DFT-PBE predicts that FeO in P42/mmc (remark: not the ground state) has a net moment of 1.05 μB/atom.